Computed values

otherwise H-covered Ge(001)-(2×1) with an in-plane strain of +1.5%, reaction Cl* + H* → HCl(g) (recombinative desorption) with one atom from each of two neighbouring top atoms that aren't dimerised (GeH-Cl and GeH-H), A = 2.64 nm² per surface cell
functional: HSE06-D3(BJ)//r²SCAN+rVV10 with a ωB97M-V cluster correction
remark: r2SCAN+rVV10 missed its lab check on barriers; a lower path may exist
activation barrier: 2.28 eV
reverse barrier (from the adsorbed products): 1.81 eV

amorphous Al2O3 with 7.2×10¹⁴ OH/cm², reaction O-H* + MoCl5 → O-MoCl4* + HCl at a full inhibitor layer of aniline (bound by aniline + OH* → C6H6N* + H2O; 4.5 per nm²), surface cell area 1.11 nm², p = 10 Pa
functional: transition-state theory on r²SCAN+rVV10
remark: not checked against measurements; from a constrained structure, not a true saddle; one patch of a glass that a learned potential made; the final products' energy is unknown; the slab has a lower form; with estimated vibrations
log10 of the net rate per site in s⁻¹, ignoring competing reactions (250 °C): -34.9
log10 of the net rate per site in s⁻¹, ignoring competing reactions (400 °C): -27.6
log10 of the net rate per site in s⁻¹, ignoring competing reactions (550 °C): -23.0

ZrO2:Ga,Sc (P21/c monoclinic), Ga on 3.12% and Sc on 3.12% of cation sites, compensating vacancies on 1.56% of O sites, fully relaxed, single Zr30GaScO63 SQS
functional: hybrid DFT (HSE06)
remark: not checked against measurements
mean optical permittivity: 4.47

gas-phase dissociative ionization e⁻ + EtNH2 → NH2CH2CH2 + H⁺ + 2 e⁻, parent molecule: ethylamine
functional: B2GP-PLYP-D3(BJ)//ωB97X-D3(BJ)
remark: this method's mean absolute error is over its lab check's limit
thermochemical threshold energy at 0 K: 17.79 eV

monoclinic zirconium dioxide, Re atom occupying a Zr lattice site, spin magnetic moments of 1 and 0 μB in charge states -2 and -3, respectively
functional: hybrid DFT (HSE06)
remark: one charge is never the lowest (negative U); the spin is unsure; one vibration describes it poorly; such values missed their lab check
Huang Rhys factor (charge -2, from the geometry of charge -3): 42
effective phonon energy (charge -2, along the -2/-3 configuration coordinate): 19 meV
Huang Rhys factor (charge -3, from the geometry of charge -2): 37
effective phonon energy (charge -3, along the -2/-3 configuration coordinate): 23 meV

gaseous ScH2, name: scandium dihydride
functional: binary-encounter-Bethe (BEB) theory on Hartree-Fock orbitals with an ωB97M-V threshold
remark: not checked against measurements; Hartree-Fock's electronic state may differ from DFT's
total electron-impact ionization cross section at 50 eV: 5.74 Å²
total electron-impact ionization cross section at 70 eV: 5.63 Å²
total electron-impact ionization cross section at 100 eV: 5.20 Å²
total electron-impact ionization cross section at 200 eV: 3.89 Å²
total electron-impact ionization cross section at 500 eV: 2.20 Å²
total electron-impact ionization cross section at 1000 eV: 1.32 Å²

a-Al2O3-coated a-InGa3Zn2O8, O atom (bonded to 1 Al at 1.75 Å, 1 Ga at 1.85 Å and 1 Zn at 1.97 Å; 3.9 Å from the defect's centre; 0.2 Å into the amorphous InGa3Zn2O8 from the interface) at an O vacancy with added 2 H (charge +2; 0.9 Å into the amorphous InGa3Zn2O8 from the interface) in a stack
functional: PBEsol ΔSCF on HSE06 geometries
remark: atoms' shifts narrowly missed their lab check; one small model of the interface; includes a wider rearrangement of the stack
core-level O 1s binding-energy shift (relative to the mean line inside the amorphous InGa3Zn2O8 without the defect): -0.17 eV
initial-state part of the O 1s shift (relative to the mean line inside the amorphous InGa3Zn2O8 without the defect): -0.67 eV
final-state (screening) part of the O 1s shift (relative to the mean line inside the amorphous InGa3Zn2O8 without the defect): 0.50 eV

hydroxylated monoclinic HfO2(001), with 7.6 bridging OH per nm², reaction O-HfCl3* + H2O → O-HfCl2(OH)* + HCl (co-reactant's ligand exchange; following O-H* + HfCl4 → O-HfCl3* + HCl; the grafted Hf is bonded to two O and one OH of the surface; one surface proton has also moved), 1.06 nm² cell
functional: r²SCAN+rVV10
zero-point correction to the adsorption energy before reaction: 0.11 eV
zero-point correction to the reaction energy (from the separated reactants to the separated products): -0.08 eV

NiSi (nickel monosilicide) (space group Pnma), off-center Cl_Ni
functional: RPBE
remark: not checked against measurements; a host atom left its site as it relaxed
formation energy relative to that of Cl's most stable site (extreme Ni-rich limit, where a native defect costs no energy): 3.33 eV
formation energy relative to that of Cl's most stable site (extreme Si-rich limit, where a native defect costs no energy): 0.00 eV
formation energy relative to that of Cl's most stable site (chemical potentials midway between their two extremes): 1.46 eV

gas-phase DI channel e⁻ + ScOCl → 2e⁻ + ScCl⁺ + O
functional: B2GP-PLYP-D3(BJ)//ωB97X-D3(BJ)
remark: not checked against measurements
thermochemical threshold energy at 0 K: 13.68 eV

the gas-phase dissociative ionization e⁻ + MoCp2Br2 → MoCp2Br⁺ + Br + 2 e⁻
functional: r²SCAN-D4//ωB97X-D3(BJ)
remark: not checked against measurements; a ground state's spin is unsure
thermochemical threshold energy at 0 K: 8.66 eV

bare W(110), reaction HfCpCl3 → Hf(C5H5)Cl2* + Cl* (HfCpCl3 = trichloro(cyclopentadienyl)hafnium) at a full inhibitor layer of acetic acid (bound by AcOH → C2H3O2* + ½ H2; 7.4 per nm²), less one molecule per cell,, 1.48 nm² cell, gas at 10 Pa
functional: transition-state theory on r²SCAN+rVV10
remark: not checked against measurements; its electronic state is in doubt; the inhibitors move aside, over an unknown barrier; with estimated vibrations
log10 of the prefactor of the reaction from the adsorbed state in s⁻¹ (250 °C): 12.2
log10 of the rate constant of the reaction from the adsorbed state in s⁻¹ (250 °C): -10.3